Relaxed structures from a DFT study of Mo on Nb's site at the 1/2⟨111⟩ screw dislocation in Nb (Im-3m)

They can include metastable forms and reference structures, such as a clean host or a free molecule. Learned potentials proposed many of the starting structures, and made any amorphous part.

The defect in the dipole's cell (MoNb404), relaxed in PBEsol with the first 222 atoms held:
405
Lattice="20.0833 -20.8592 1.4861 20.0833 20.8592 -1.4861 0 0 8.5031" pbc="T T T"
Nb 20.99 17.399 -1.175
Nb 11.526 10.426 -0.655
Nb 15.645 8.146 -0.403
Nb 15.648 12.7 -0.422
Nb 23.69 12.772 -0.394
Nb 19.711 10.424 -0.332
Nb 19.703 15.042 -0.294
Nb 15.62 3.591 -0.241
Nb 6.013 5.881 -0.106
Nb 19.572 19.676 -0.13
Nb 15.473 -1.025 0.122
Nb 10.142 3.651 0.221
Nb 10.147 8.156 0.206
Nb 4.822 -1.022 0.353
Nb 26.31 12.783 0.428
Nb 14.277 5.873 0.534
Nb 14.278 10.423 0.451
Nb 11.457 -8.085 0.644
Nb 11.462 -3.385 0.558
Nb 18.362 8.129 0.621
Nb 18.365 12.718 0.604
Nb 22.359 15.099 0.624
Nb 8.775 1.329 0.714
Nb 4.669 3.598 0.686
Nb 18.322 17.317 0.713
Nb 7.535 -5.726 0.917
Nb 14.212 1.311 0.86
Nb 8.76 5.883 1.038
Nb 18.024 -5.757 1.225
Nb 3.562 -3.392 1.203
Nb 7.447 -1.036 1.178
Nb 18.022 -15.104 1.255
Nb 22.016 -12.722 1.275
Nb 18.009 -10.43 1.293
Nb 14.088 -3.372 1.294
Nb 12.903 8.155 1.34
Nb 26.103 -10.428 1.428
Nb 14.072 -8.076 1.438
Nb 3.401 1.272 1.47
Nb 12.898 3.611 1.486
Nb 17.011 10.423 1.508
Nb 24.991 15.132 1.475
Nb 17.003 5.857 1.586
Nb 21.047 12.747 1.558
Nb 17.01 14.989 1.551
Nb 10.148 -5.739 1.67
Nb 10.145 -1.034 1.655
Nb 20.99 17.399 1.659
Nb 7.389 3.617 1.793
Nb 20.809 -19.681 2.008
Nb 6.207 -3.37 2.03
Nb 16.736 -3.391 2.119
Nb 12.847 -1.041 2.131
Nb 20.678 -15.047 2.173
Nb 20.67 -10.429 2.211
Nb 11.53 5.879 2.225
Nb 11.526 10.426 2.18
Nb 16.691 -12.777 2.273
Nb 24.733 -12.705 2.3
Nb 16.692 -8.084 2.259
Nb 2.158 -1.094 2.29
Nb 12.761 -5.727 2.421
Nb 6.077 1.315 2.434
Nb 15.645 8.146 2.431
Nb 15.648 12.7 2.413
Nb 23.69 12.772 2.44
Nb 28.855 -10.43 2.534
Nb 19.711 10.424 2.502
Nb 19.703 15.042 2.541
Nb 11.511 1.324 2.578
Nb 15.62 3.591 2.593
Nb 8.84 -8.084 2.707
Nb 6.013 5.881 2.729
Nb 19.572 19.676 2.705
Nb 8.831 -3.384 2.768
Nb 15.473 -1.025 2.956
Nb 10.147 8.156 3.04
Nb 19.392 -17.403 3.054
Nb 19.336 -8.107 3.14
Nb 10.142 3.651 3.055
Nb 23.371 -14.994 3.162
Nb 19.334 -12.752 3.156
Nb 23.37 -10.428 3.205
Nb 15.388 -5.726 3.211
Nb 4.822 -1.022 3.187
Nb 15.38 -10.431 3.275
Nb 14.278 10.423 3.285
Nb 26.31 12.783 3.262
Nb 27.473 -12.699 3.39
Nb 11.462 -3.385 3.392
Nb 14.277 5.873 3.369
Nb 18.365 12.718 3.439
Nb 11.457 -8.085 3.478
Nb 8.775 1.329 3.548
Nb 4.669 3.598 3.52
Nb 18.362 8.129 3.456
Nb 22.359 15.099 3.459
Nb 18.322 17.317 3.547
Nb 14.212 1.311 3.694
Nb 7.535 -5.726 3.752
Nb 8.76 5.883 3.872
Nb 22.059 -17.322 4
Nb 3.562 -3.392 4.038
Nb 7.447 -1.036 4.012
Nb 18.022 -15.104 4.089
Nb 22.016 -12.722 4.109
Nb 18.009 -10.43 4.128
Nb 18.024 -5.757 4.059
Nb 14.088 -3.372 4.128
Nb 12.903 8.155 4.175
Nb 26.103 -10.428 4.262
Nb 14.072 -8.076 4.272
Nb 3.401 1.272 4.305
Nb 12.898 3.611 4.321
Nb 17.011 10.423 4.342
Nb 24.991 15.132 4.309
Nb 17.003 5.857 4.421
Nb 21.047 12.747 4.392
Nb 17.01 14.989 4.386
Nb 10.148 -5.739 4.504
Nb 10.145 -1.034 4.489
Nb 20.99 17.399 4.494
Nb 7.389 3.617 4.627
Nb 20.809 -19.681 4.843
Nb 6.207 -3.37 4.864
Nb 20.678 -15.047 5.007
Nb 20.67 -10.429 5.046
Nb 16.736 -3.391 4.953
Nb 12.847 -1.041 4.966
Nb 11.526 10.426 5.014
Nb 16.691 -12.777 5.107
Nb 24.733 -12.705 5.135
Nb 16.692 -8.084 5.093
Nb 2.158 -1.094 5.124
Nb 11.53 5.879 5.059
Nb 15.648 12.7 5.247
Nb 12.761 -5.727 5.255
Nb 6.077 1.315 5.268
Nb 15.645 8.146 5.265
Nb 19.711 10.424 5.336
Nb 23.69 12.772 5.275
Nb 28.855 -10.43 5.368
Nb 11.511 1.324 5.412
Nb 15.62 3.591 5.428
Nb 19.703 15.042 5.375
Nb 8.84 -8.084 5.541
Nb 19.572 19.676 5.539
Nb 8.831 -3.384 5.602
Nb 6.013 5.881 5.563
Nb 15.473 -1.025 5.79
Nb 19.392 -17.404 5.888
Nb 10.142 3.651 5.89
Nb 10.147 8.156 5.874
Nb 23.371 -14.994 5.996
Nb 19.334 -12.752 5.99
Nb 23.37 -10.427 6.039
Nb 19.336 -8.107 5.975
Nb 15.388 -5.726 6.045
Nb 4.822 -1.022 6.022
Nb 15.38 -10.431 6.11
Nb 14.278 10.423 6.12
Nb 26.31 12.783 6.096
Nb 27.473 -12.699 6.225
Nb 11.462 -3.385 6.226
Nb 14.277 5.873 6.203
Nb 11.457 -8.085 6.313
Nb 18.362 8.129 6.29
Nb 18.365 12.718 6.273
Nb 22.359 15.099 6.293
Nb 8.775 1.329 6.382
Nb 4.669 3.598 6.355
Nb 18.322 17.317 6.382
Nb 14.212 1.311 6.529
Nb 7.535 -5.726 6.586
Nb 8.76 5.883 6.706
Nb 22.059 -17.322 6.834
Nb 7.447 -1.036 6.847
Nb 18.022 -15.104 6.923
Nb 22.016 -12.722 6.943
Nb 18.024 -5.757 6.894
Nb 3.562 -3.392 6.872
Nb 18.009 -10.43 6.962
Nb 14.088 -3.372 6.962
Nb 12.903 8.155 7.009
Nb 26.103 -10.428 7.097
Nb 14.072 -8.075 7.106
Nb 3.401 1.272 7.139
Nb 24.991 15.132 7.143
Nb 12.898 3.611 7.155
Nb 17.011 10.423 7.177
Nb 21.047 12.747 7.226
Nb 17.01 14.989 7.22
Nb 10.148 -5.739 7.339
Nb 10.145 -1.034 7.324
Nb 17.003 5.857 7.255
Nb 7.389 3.617 7.461
Nb 20.809 -19.681 7.677
Nb 6.207 -3.37 7.699
Nb 20.678 -15.047 7.841
Nb 16.736 -3.391 7.787
Nb 12.847 -1.041 7.8
Nb 16.691 -12.777 7.942
Nb 20.67 -10.429 7.88
Nb 16.692 -8.084 7.927
Nb 11.53 5.879 7.894
Nb 24.733 -12.705 7.969
Nb 2.158 -1.094 7.958
Nb 12.761 -5.727 8.089
Nb 6.077 1.315 8.103
Nb 28.855 -10.43 8.202
Nb 11.511 1.324 8.247
Nb 8.84 -8.084 8.375
Nb 8.831 -3.384 8.437
Nb 19.392 -17.403 8.723
Nb 23.371 -14.994 8.831
Nb 19.334 -12.752 8.824
Nb 19.336 -8.107 8.809
Nb 15.38 -10.431 8.944
Nb 23.37 -10.427 8.874
Nb 15.388 -5.726 8.88
Nb 27.473 -12.699 9.059
Nb 22.059 -17.322 9.669
Nb 27.617 10.425 -0.592
Nb 23.69 8.077 -0.379
Nb 19.701 5.806 -0.262
Nb 23.651 3.383 -0.241
Nb 19.573 1.177 -0.068
Nb 34.171 3.362 -0.147
Nb 30.236 5.733 0.215
Nb 30.175 1.043 0.261
Nb 27.483 -3.607 0.379
Nb 36.978 -1.277 0.409
Nb 26.309 8.067 0.444
Nb 26.315 3.335 0.577
Nb 22.372 10.425 0.586
Nb 32.924 1.033 0.698
Nb 36.819 3.385 0.677
Nb 22.362 5.75 0.655
Nb 31.621 -5.884 0.838
Nb 18.318 3.533 0.763
Nb 22.248 1.09 0.856
Nb 26.175 -1.294 0.995
Nb 18.141 -1.094 1.015
Nb 32.846 5.72 0.965
Nb 22.069 -3.537 1.113
Nb 35.709 -3.6 1.192
Nb 31.593 -1.321 1.161
Nb 28.925 8.075 1.237
Nb 22.019 -8.134 1.258
Nb 26.104 -5.876 1.342
Nb 28.921 3.388 1.338
Nb 12.908 12.696 1.322
Nb 25.002 10.425 1.439
Nb 14.072 -12.79 1.452
Nb 35.556 1.016 1.528
Nb 24.994 5.717 1.502
Nb 21.045 8.102 1.573
Nb 10.148 -10.433 1.683
Nb 30.234 -8.159 1.672
Nb 30.239 -3.657 1.66
Nb 20.992 3.451 1.703
Nb 24.911 1.022 1.758
Nb 16.893 1.268 1.822
Nb 20.817 -1.18 1.943
Nb 34.368 -5.882 1.983
Nb 31.548 3.376 1.954
Nb 31.543 8.08 2.009
Nb 20.683 -5.812 2.139
Nb 24.765 -3.594 2.112
Nb 28.867 -1.323 2.102
Nb 27.617 10.425 2.242
Nb 24.737 -8.152 2.281
Nb 34.3 -1.317 2.278
Nb 27.62 5.713 2.296
Nb 38.223 1.088 2.423
Nb 12.764 -10.433 2.472
Nb 28.851 -5.881 2.484
Nb 27.549 1.036 2.538
Nb 23.69 8.078 2.456
Nb 23.652 3.385 2.594
Nb 19.701 5.806 2.573
Nb 34.175 3.365 2.686
Nb 19.571 1.177 2.766
Nb 32.989 -3.618 2.919
Nb 23.497 -1.271 2.887
Nb 19.397 -3.457 3.007
Nb 23.379 -5.862 3.125
Nb 30.226 1.031 3.089
Nb 30.238 5.736 3.054
Nb 15.389 -15.139 3.24
Nb 27.482 -3.614 3.216
Nb 36.98 -1.277 3.243
Nb 26.309 8.067 3.276
Nb 27.478 -8.158 3.371
Nb 26.299 3.358 3.421
Nb 22.373 10.424 3.42
Nb 32.935 1.034 3.533
Nb 36.821 3.386 3.511
Nb 22.36 5.75 3.488
Nb 18.318 3.533 3.597
Nb 31.622 -5.886 3.673
Nb 22.245 1.089 3.695
Nb 26.177 -1.308 3.838
Nb 18.14 -1.094 3.849
Nb 32.847 5.721 3.798
Nb 22.068 -3.536 3.945
Nb 35.71 -3.6 4.027
Nb 31.603 -1.331 3.998
Nb 22.018 -8.135 4.092
Nb 28.924 8.078 4.073
Nb 26.105 -5.878 4.176
Nb 28.918 3.371 4.17
Nb 12.908 12.696 4.157
Nb 14.072 -12.789 4.287
Nb 24.993 5.718 4.338
Nb 25.002 10.425 4.273
Nb 35.56 1.016 4.363
Nb 21.045 8.101 4.408
Nb 10.149 -10.433 4.518
Nb 30.235 -8.16 4.506
Nb 30.237 -3.655 4.494
Nb 20.99 3.451 4.538
Nb 24.918 1.02 4.591
Nb 16.892 1.268 4.657
Nb 34.369 -5.884 4.818
Nb 20.814 -1.182 4.779
Nb 31.549 3.38 4.789
Nb 31.542 8.079 4.843
Nb 24.762 -3.6 4.943
Nb 28.865 -1.319 4.936
Nb 20.683 -5.811 4.974
Nb 24.737 -8.151 5.116
Nb 34.3 -1.319 5.114
Nb 27.622 5.715 5.13
Nb 27.617 10.424 5.077
Nb 12.765 -10.432 5.307
Nb 28.851 -5.883 5.32
Nb 38.223 1.088 5.258
Nb 23.689 8.079 5.29
Nb 23.649 3.38 5.429
Nb 19.701 5.806 5.407
Nb 27.542 1.023 5.464
Nb 34.174 3.365 5.521
Nb 19.571 1.177 5.6
Nb 23.497 -1.267 5.722
Nb 32.988 -3.619 5.756
Nb 19.396 -3.457 5.842
Nb 30.231 1.031 5.925
Nb 30.235 5.732 5.885
Nb 23.378 -5.863 5.959
Nb 15.389 -15.138 6.075
Nb 27.485 -3.611 6.05
Nb 36.978 -1.278 6.078
Nb 26.309 8.065 6.112
Nb 27.479 -8.158 6.206
Nb 26.293 3.363 6.254
Nb 36.82 3.386 6.346
Nb 22.361 5.748 6.324
Nb 22.373 10.424 6.255
Nb 32.937 1.033 6.367
Nb 18.317 3.533 6.432
Nb 31.621 -5.882 6.507
Nb 22.245 1.089 6.53
Nb 32.845 5.72 6.633
Nb 26.163 -1.318 6.671
Nb 18.14 -1.093 6.684
Nb 22.071 -3.536 6.781
Nb 31.589 -1.327 6.835
Nb 22.019 -8.134 6.926
Nb 35.709 -3.601 6.862
Nb 28.925 8.077 6.905
Nb 26.105 -5.876 7.01
Nb 28.905 3.367 7.013
Nb 12.908 12.696 6.991
Nb 14.073 -12.788 7.122
Nb 25.002 10.425 7.107
Nb 35.558 1.016 7.198
Nb 24.994 5.715 7.176
Nb 21.045 8.101 7.242
Nb 30.234 -8.158 7.341
Nb 30.232 -3.646 7.329
Nb 10.149 -10.433 7.352
Nb 24.946 1.017 7.435
Nb 20.991 3.45 7.371
Nb 16.892 1.268 7.491
Nb 20.815 -1.181 7.611
Nb 31.544 3.376 7.626
Nb 34.368 -5.882 7.652
Nb 31.541 8.078 7.678
Nb 20.683 -5.811 7.808
Nb 24.765 -3.595 7.783
Nb 28.83 -1.279 7.762
Nb 34.297 -1.317 7.949
Nb 24.738 -8.15 7.95
Nb 27.62 5.717 7.965
Nb 12.765 -10.432 8.141
Nb 38.223 1.088 8.092
Nb 28.852 -5.878 8.153
Mo 27.525 1.045 8.253
Nb 32.986 -3.616 8.588
Nb 23.495 -1.27 8.555
Nb 19.396 -3.456 8.676
Nb 23.379 -5.861 8.793
Nb 15.389 -15.139 8.909
Nb 27.479 -8.157 9.04

The defect in the dipole's cell (MoNb404), relaxed in PBEsol with the first 222 atoms held:
405
Lattice="20.0833 -20.8592 1.4861 20.0833 20.8592 -1.4861 0 0 8.5031" pbc="T T T"
Nb 20.99 17.399 -1.175
Nb 27.617 10.427 -0.593
Nb 15.645 8.146 -0.403
Nb 23.69 12.772 -0.394
Nb 19.699 5.807 -0.261
Nb 19.711 10.424 -0.332
Nb 19.703 15.042 -0.294
Nb 15.62 3.591 -0.241
Nb 6.013 5.881 -0.106
Nb 15.473 -1.025 0.122
Nb 10.142 3.651 0.221
Nb 10.147 8.156 0.206
Nb 4.822 -1.022 0.353
Nb 26.31 12.783 0.428
Nb 14.277 5.873 0.534
Nb 11.457 -8.085 0.644
Nb 11.462 -3.385 0.558
Nb 18.362 8.129 0.621
Nb 22.372 10.425 0.586
Nb 18.365 12.718 0.604
Nb 22.359 15.099 0.624
Nb 8.775 1.329 0.714
Nb 4.669 3.598 0.686
Nb 18.316 3.533 0.764
Nb 7.535 -5.726 0.917
Nb 14.212 1.311 0.86
Nb 8.76 5.883 1.038
Nb 18.024 -5.757 1.225
Nb 3.562 -3.392 1.203
Nb 7.447 -1.036 1.178
Nb 18.022 -15.104 1.255
Nb 22.016 -12.722 1.275
Nb 18.009 -10.43 1.293
Nb 14.088 -3.372 1.294
Nb 12.903 8.155 1.34
Nb 14.072 -8.076 1.438
Nb 25.001 10.426 1.438
Nb 3.401 1.272 1.47
Nb 12.898 3.611 1.486
Nb 17.011 10.423 1.508
Nb 24.991 15.132 1.475
Nb 17.003 5.857 1.586
Nb 21.045 8.102 1.573
Nb 21.047 12.747 1.558
Nb 10.149 -10.432 1.682
Nb 10.148 -5.739 1.67
Nb 10.145 -1.034 1.655
Nb 20.99 17.399 1.659
Nb 16.892 1.268 1.823
Nb 7.389 3.617 1.793
Nb 20.809 -19.681 2.008
Nb 6.207 -3.37 2.03
Nb 16.736 -3.391 2.119
Nb 12.847 -1.041 2.131
Nb 20.678 -15.047 2.173
Nb 20.67 -10.429 2.211
Nb 11.53 5.879 2.225
Nb 27.617 10.427 2.242
Nb 16.691 -12.777 2.273
Nb 24.733 -12.705 2.3
Nb 16.692 -8.084 2.259
Nb 2.158 -1.094 2.29
Nb 12.761 -5.727 2.421
Nb 6.077 1.315 2.434
Nb 15.645 8.146 2.431
Nb 23.69 12.772 2.44
Nb 12.764 -10.432 2.472
Nb 19.711 10.424 2.502
Nb 19.703 15.042 2.541
Nb 11.511 1.324 2.578
Nb 15.62 3.591 2.593
Nb 19.699 5.807 2.573
Nb 8.84 -8.084 2.707
Nb 6.013 5.881 2.729
Nb 8.831 -3.384 2.768
Nb 15.473 -1.025 2.956
Nb 10.147 8.156 3.04
Nb 19.392 -17.403 3.054
Nb 19.336 -8.107 3.14
Nb 10.142 3.651 3.055
Nb 23.371 -14.994 3.162
Nb 19.334 -12.752 3.156
Nb 15.388 -5.726 3.211
Nb 4.822 -1.022 3.187
Nb 15.38 -10.431 3.275
Nb 26.31 12.783 3.262
Nb 27.473 -12.699 3.39
Nb 11.462 -3.385 3.392
Nb 14.277 5.873 3.369
Nb 22.372 10.425 3.42
Nb 18.365 12.718 3.439
Nb 11.457 -8.085 3.478
Nb 8.775 1.329 3.548
Nb 4.669 3.598 3.52
Nb 18.362 8.129 3.456
Nb 22.359 15.099 3.459
Nb 18.316 3.533 3.599
Nb 14.212 1.311 3.694
Nb 7.535 -5.726 3.752
Nb 8.76 5.883 3.872
Nb 22.059 -17.322 4
Nb 3.562 -3.392 4.038
Nb 7.447 -1.036 4.012
Nb 18.022 -15.104 4.089
Nb 22.016 -12.722 4.109
Nb 18.009 -10.43 4.128
Nb 18.024 -5.757 4.059
Nb 14.088 -3.372 4.128
Nb 12.903 8.155 4.175
Nb 14.072 -8.076 4.272
Nb 3.401 1.272 4.305
Nb 12.898 3.611 4.321
Nb 17.011 10.423 4.342
Nb 25.001 10.426 4.272
Nb 24.991 15.132 4.309
Nb 17.003 5.857 4.421
Nb 21.044 8.102 4.407
Nb 21.047 12.747 4.392
Nb 10.149 -10.432 4.517
Nb 10.148 -5.739 4.504
Nb 10.145 -1.034 4.489
Nb 20.99 17.399 4.494
Nb 7.389 3.617 4.627
Nb 16.892 1.268 4.657
Nb 20.809 -19.681 4.843
Nb 6.207 -3.37 4.864
Nb 20.678 -15.047 5.007
Nb 20.67 -10.429 5.046
Nb 16.736 -3.391 4.953
Nb 12.847 -1.041 4.966
Nb 16.691 -12.777 5.107
Nb 24.733 -12.705 5.135
Nb 16.692 -8.084 5.093
Nb 2.158 -1.094 5.124
Nb 11.53 5.879 5.059
Nb 27.617 10.427 5.076
Nb 12.764 -10.432 5.306
Nb 12.761 -5.727 5.255
Nb 6.077 1.315 5.268
Nb 15.645 8.146 5.265
Nb 19.711 10.424 5.336
Nb 23.69 12.772 5.275
Nb 11.511 1.324 5.412
Nb 15.62 3.591 5.428
Nb 19.699 5.807 5.407
Nb 19.703 15.042 5.375
Nb 8.84 -8.084 5.541
Nb 8.831 -3.384 5.602
Nb 6.013 5.881 5.563
Nb 15.473 -1.025 5.79
Nb 19.392 -17.404 5.888
Nb 10.142 3.651 5.89
Nb 10.147 8.156 5.874
Nb 23.371 -14.994 5.996
Nb 19.334 -12.752 5.99
Nb 19.336 -8.107 5.975
Nb 15.388 -5.726 6.045
Nb 4.822 -1.022 6.022
Nb 15.38 -10.431 6.11
Nb 26.31 12.783 6.096
Nb 27.473 -12.699 6.225
Nb 11.462 -3.385 6.226
Nb 14.277 5.873 6.203
Nb 11.457 -8.085 6.313
Nb 18.362 8.129 6.29
Nb 22.372 10.425 6.254
Nb 18.365 12.718 6.273
Nb 22.359 15.099 6.293
Nb 8.775 1.329 6.382
Nb 18.316 3.533 6.433
Nb 4.669 3.598 6.355
Nb 14.212 1.311 6.529
Nb 7.535 -5.726 6.586
Nb 8.76 5.883 6.706
Nb 22.059 -17.322 6.834
Nb 7.447 -1.036 6.847
Nb 18.022 -15.104 6.923
Nb 22.016 -12.722 6.943
Nb 18.024 -5.757 6.894
Nb 3.562 -3.392 6.872
Nb 18.009 -10.43 6.962
Nb 14.088 -3.372 6.962
Nb 12.903 8.155 7.009
Nb 14.072 -8.075 7.106
Nb 3.401 1.272 7.139
Nb 25.001 10.426 7.107
Nb 24.991 15.132 7.143
Nb 12.898 3.611 7.155
Nb 21.045 8.102 7.242
Nb 17.011 10.423 7.177
Nb 21.047 12.747 7.226
Nb 10.148 -5.739 7.339
Nb 10.145 -1.034 7.324
Nb 17.003 5.857 7.255
Nb 10.149 -10.432 7.351
Nb 16.892 1.268 7.491
Nb 7.389 3.617 7.461
Nb 20.809 -19.681 7.677
Nb 6.207 -3.37 7.699
Nb 20.678 -15.047 7.841
Nb 16.736 -3.391 7.787
Nb 12.847 -1.041 7.8
Nb 16.691 -12.777 7.942
Nb 20.67 -10.429 7.88
Nb 16.692 -8.084 7.927
Nb 11.53 5.879 7.894
Nb 24.733 -12.705 7.969
Nb 2.158 -1.094 7.958
Nb 12.764 -10.432 8.14
Nb 12.761 -5.727 8.089
Nb 6.077 1.315 8.103
Nb 11.511 1.324 8.247
Nb 8.84 -8.084 8.375
Nb 8.831 -3.384 8.437
Nb 19.392 -17.403 8.723
Nb 23.371 -14.994 8.831
Nb 19.334 -12.752 8.824
Nb 19.336 -8.107 8.809
Nb 15.38 -10.431 8.944
Nb 15.388 -5.726 8.88
Nb 27.473 -12.699 9.059
Nb 22.059 -17.322 9.669
Nb 11.526 10.428 -0.656
Nb 23.689 8.079 -0.379
Nb 15.647 12.702 -0.424
Nb 23.648 3.385 -0.238
Nb 34.173 3.363 -0.151
Nb 19.572 1.178 -0.067
Nb 19.572 19.676 -0.129
Nb 30.23 1.014 0.235
Nb 30.234 5.729 0.211
Nb 27.489 -3.59 0.379
Nb 36.98 -1.277 0.407
Nb 26.309 8.07 0.442
Nb 14.277 10.425 0.45
Nb 26.295 3.364 0.586
Nb 32.931 1.029 0.701
Nb 36.819 3.386 0.676
Nb 22.358 5.752 0.654
Nb 18.322 17.317 0.713
Nb 31.618 -5.882 0.834
Nb 22.246 1.088 0.862
Nb 26.167 -1.317 1.025
Nb 18.14 -1.093 1.017
Nb 32.846 5.72 0.962
Nb 22.069 -3.535 1.116
Nb 31.594 -1.339 1.143
Nb 35.711 -3.599 1.191
Nb 28.924 8.078 1.236
Nb 22.02 -8.134 1.258
Nb 26.109 -5.873 1.341
Nb 28.919 3.373 1.325
Nb 12.907 12.695 1.32
Nb 26.104 -10.428 1.427
Nb 14.071 -12.789 1.452
Nb 35.558 1.016 1.526
Nb 24.993 5.72 1.505
Nb 17.008 14.991 1.55
Nb 30.232 -8.155 1.669
Nb 30.235 -3.65 1.654
Nb 20.989 3.452 1.705
Nb 24.914 1.02 1.759
Nb 20.812 -1.182 1.946
Nb 31.548 3.377 1.95
Nb 34.364 -5.882 1.981
Nb 31.541 8.078 2.007
Nb 20.684 -5.811 2.14
Nb 24.766 -3.593 2.123
Nb 28.86 -1.314 2.089
Nb 11.526 10.427 2.177
Nb 24.738 -8.15 2.282
Nb 34.301 -1.319 2.276
Nb 27.62 5.719 2.294
Nb 38.223 1.089 2.424
Nb 15.648 12.701 2.41
Nb 28.854 -10.428 2.532
Nb 28.849 -5.878 2.483
Nb 23.69 8.079 2.455
Nb 27.537 1.039 2.582
Nb 23.646 3.386 2.596
Nb 34.172 3.363 2.682
Nb 19.572 19.676 2.705
Nb 19.571 1.177 2.767
Nb 32.988 -3.618 2.912
Nb 23.491 -1.272 2.895
Nb 19.395 -3.457 3.008
Nb 30.233 5.732 3.046
Nb 23.381 -5.861 3.126
Nb 30.228 1.02 3.072
Nb 15.39 -15.139 3.239
Nb 23.371 -10.427 3.205
Nb 27.488 -3.606 3.222
Nb 36.979 -1.277 3.242
Nb 26.31 8.07 3.277
Nb 14.277 10.426 3.285
Nb 27.479 -8.158 3.372
Nb 26.292 3.366 3.423
Nb 32.933 1.031 3.535
Nb 36.82 3.386 3.51
Nb 22.357 5.751 3.489
Nb 18.322 17.317 3.547
Nb 31.619 -5.886 3.671
Nb 22.244 1.088 3.698
Nb 32.846 5.72 3.796
Nb 26.18 -1.316 3.862
Nb 18.14 -1.093 3.851
Nb 35.711 -3.602 4.024
Nb 22.067 -3.536 3.951
Nb 31.594 -1.334 3.985
Nb 22.019 -8.133 4.093
Nb 28.925 8.078 4.071
Nb 26.106 -5.879 4.175
Nb 28.921 3.377 4.163
Nb 12.907 12.696 4.153
Nb 14.072 -12.789 4.286
Nb 26.104 -10.428 4.262
Nb 24.992 5.72 4.339
Nb 35.557 1.017 4.361
Nb 17.007 14.991 4.385
Nb 30.234 -8.159 4.504
Nb 30.24 -3.652 4.489
Nb 20.989 3.451 4.54
Nb 24.912 1.017 4.595
Nb 34.364 -5.883 4.817
Nb 20.813 -1.182 4.781
Nb 31.549 3.376 4.782
Nb 31.542 8.078 4.842
Nb 20.684 -5.811 4.975
Nb 24.765 -3.593 4.954
Nb 28.877 -1.348 5.032
Nb 11.526 10.427 5.013
Nb 24.738 -8.151 5.116
Nb 34.302 -1.32 5.108
Nb 27.621 5.718 5.131
Nb 15.648 12.701 5.245
Nb 28.854 -5.879 5.32
Nb 38.223 1.089 5.258
Nb 23.69 8.078 5.29
Nb 28.855 -10.429 5.367
Nb 27.535 1.033 5.416
Nb 23.648 3.383 5.432
Nb 34.173 3.365 5.518
Nb 19.572 19.676 5.539
Nb 19.571 1.177 5.602
Nb 32.986 -3.619 5.749
Nb 23.496 -1.272 5.728
Nb 19.395 -3.457 5.843
Nb 30.224 1.02 5.913
Nb 30.235 5.73 5.88
Nb 23.371 -10.427 6.04
Nb 23.383 -5.86 5.961
Nb 15.39 -15.138 6.073
Nb 27.481 -3.616 6.059
Nb 36.98 -1.277 6.077
Nb 26.31 8.069 6.111
Nb 14.278 10.424 6.119
Nb 27.48 -8.156 6.207
Nb 26.296 3.362 6.261
Nb 36.82 3.386 6.344
Nb 22.358 5.751 6.324
Nb 32.931 1.03 6.369
Nb 18.321 17.317 6.381
Nb 31.618 -5.884 6.508
Nb 22.245 1.086 6.531
Nb 32.846 5.72 6.632
Nb 26.191 -1.323 6.704
Nb 18.14 -1.093 6.686
Nb 22.068 -3.535 6.783
Nb 31.596 -1.331 6.823
Nb 22.02 -8.133 6.927
Nb 35.709 -3.6 6.858
Nb 28.924 8.078 6.905
Nb 26.108 -5.876 7.012
Nb 28.921 3.372 6.999
Nb 12.905 12.698 6.987
Nb 14.072 -12.789 7.12
Nb 26.104 -10.427 7.097
Nb 35.558 1.017 7.194
Nb 24.994 5.717 7.173
Nb 17.008 14.99 7.219
Nb 30.234 -8.156 7.339
Nb 30.216 -3.61 7.325
Nb 24.919 1.016 7.431
Nb 20.989 3.452 7.374
Nb 34.365 -5.883 7.65
Nb 20.814 -1.182 7.615
Nb 31.549 3.374 7.618
Nb 31.541 8.078 7.676
Nb 20.685 -5.811 7.809
Nb 24.763 -3.594 7.789
Mo 28.86 -1.344 7.816
Nb 34.302 -1.319 7.942
Nb 24.738 -8.149 7.951
Nb 27.621 5.718 7.965
Nb 38.223 1.089 8.092
Nb 28.855 -10.428 8.201
Nb 28.853 -5.872 8.152
Nb 27.562 0.993 8.251
Nb 32.986 -3.616 8.58
Nb 23.494 -1.271 8.561
Nb 19.396 -3.457 8.677
Nb 23.382 -5.862 8.797
Nb 15.39 -15.139 8.908
Nb 23.371 -10.427 8.874
Nb 27.477 -8.156 9.041
